Task: estimate the rev-vdW-DF2 result for the decomposition of surface-bound CH3NH2 to surface-bound CH2NH2 and hydrogen adatom on Ru(10-15).
Answer: breaking C-H bond distance at the TS 1.46 Å, ν‡ (magnitude of the imaginary frequency, fixed slab) 931 1/cm, net Bader charge on the adsorbate in the activated complex -0.01 e and zero-point vibrational energy correction to the forward reaction barrier -0.17 eV